intermediate in the aqueous oxidation of the Si-H bond of Si-H at a corner of a ten-atom cage cut from silicon and capped with H, as on a (111) face (a cluster model of silicon) by ClO⁻, 3 further explicit waters, etchant at 1 mol/L, multistep oxidation; at this point: adduct | B3LYP-D4/C-PCM | r(Si–H_leaving) 1.498 angstrom | d(Si–O) of the new bond 1.916 angstrom | ∠(new ligand–central atom–leaving group) 90 deg
the transition state of the gas-phase protolysis SiH(N(CH3)2)3 + N2H4 → Si(N(CH3)2)3(NHNH2) + H2, singlet path | ωB97X-D3(BJ) | Si-H distance (breaking bond) 1.95 angstrom | MBO(Si–H) for the breaking bond 0.45 | H-N distance (breaking bond) 1.19 angstrom | MBO(H–N) for the breaking bond 0.51 | distance between the Si and N atoms of the bond being made 1.90 angstrom | Mayer bond order of the forming Si-N bond 0.80
reactant complex (RC) for the ligand-exchange reaction SiH$_3$N(CH$_3$)$_2$ + TiCl$_4$ → SiH$_2$ClN(CH$_3$)$_2$ + TiHCl$_3$ in the gas phase, spin singlet | ωB97X-D3(BJ) | Si–H distance (bond broken in the reaction) 1.47 angstrom | Mayer bond index of the Si-H bond that the reaction cleaves 0.97 | Ti–Cl distance (bond broken in the reaction) 2.22 angstrom | Mayer bond index of the Ti-Cl bond that the reaction cleaves 1.05 | d(Si–Cl) for the bond formed by the reaction 3.16 angstrom | Mayer bond order of the Si–Cl bond formed in the reaction 0.05
ligand-exchange pathway from PtHF$_5$ + SiH$_4$ to PtH$_2$F$_4$ + SiH$_3$F in the gas phase | ωB97X-D3(BJ) | length of the reacting Si–H bond in the second reactant 1.48 angstrom | Mayer bond order of the reacting Si-H bond in the second reactant 0.96 | Hirshfeld atomic charge q(Si) in the second reactant 0.29 e
the second transition state in the aqueous oxidation of the Si-H bond of SiH2(SiH3)-H (a cluster model of silicon) by H2O2 with NH3, 3 further explicit waters, etchant at 1 mol/L, its parts already together, multistep oxidation; at this point: H-O forms, Si-H breaks and O-O breaks | B3LYP-D4/C-PCM | r(Si–H_leaving) 1.618 angstrom | absolute value of the imaginary frequency 628 cm^-1
the reactant complex of the gas-phase ligand exchange SiH(N(CH3)2)3 + Zn(C2H5)2 → Si(CH2CH3)(N(CH3)2)3 + ZnH(C2H5), singlet | ωB97X-D3(BJ) | Si–H distance (bond broken in the reaction) 1.49 angstrom | Mayer bond index of the Si-H bond that the reaction cleaves 0.99 | Zn–C distance (bond broken in the reaction) 1.99 angstrom | Mayer bond index of the Zn-C bond that the reaction cleaves 0.99 | d(Si–C) for the bond formed by the reaction 3.96 angstrom | Mayer bond order of the Si–C bond formed in the reaction 0.00
the first transition state in the aqueous oxidation of the Si-H bond of Si(SiH3)(OH)2-H (a cluster model of silicon) by peracetic acid with HF, 3 further explicit waters, etchant at 1 mol/L, its parts already together, multistep oxidation; at this point: Si-O forms and 3 H transfers | B3LYP-D4/C-PCM | r(Si–H_leaving) 1.479 angstrom | absolute value of the imaginary frequency 443 cm^-1 | internuclear distance of the nascent Si–O bond 1.956 angstrom | angle of the bond being formed to the leaving-group bond 89 deg
fourth transition state in the aqueous cleavage of the Si-H bond of SiH2(NH2)-H (a cluster model of hydrogen-rich nitride or polysilazane) by HF2⁻, 3 further explicit waters, etchant at 1 mol/L, associative path; at this point: H transfer | B3LYP-D4/C-PCM | r(Si–H_leaving) 3.540 angstrom | absolute value of the imaginary frequency 991 cm^-1
the gas-phase oxidative addition Ru(C6H6) + SiHCl3 → RuH(SiCl3)(C6H6) | ωB97X-D3(BJ) | length of the reacting Si–H bond in the second reactant 1.47 angstrom | Mayer bond order of the reacting Si-H bond in the second reactant 0.94 | Hirshfeld atomic charge q(Si) in the second reactant 0.35 e